Simulation summary

The etch step (*Ge)2(*GeH)GeH + H2O(g) + NH3(g) → (*Ge)2(*GeH)Ge(OH) + H2(g) + NH3(g) (H2O replacing H, with NH3 as the proton's relay) on Ge(100)(2×1) with two H atoms per dimer (one on each Ge) (periodic slab with a lateral area of 1.28 nm²) was studied in r²SCAN+rVV10, where its new Ge-O bond length in the product equals 1.80 angstrom.